Simulation summary

Within r²SCAN+rVV10, the Ir(111)/wz-Al0.67Sc0.33N(0001)/Ir(111) heterostructure under short-circuit conditions (8 cation planes thick, ordered alloy with zigzag chains of the rarer cation, fcc Ir strained to fit the film, abrupt single-domain model, polarized from bottom to top, with one N vacancy in the outermost layer at the top interface, one per 55 Å², neutral cell) (remark: not checked against measurements) is found to have a vacancy–Sc NN distance in the optimized structure of 2.29 Å and a vacancy–Al NN distance in the optimized structure of 2.59 Å.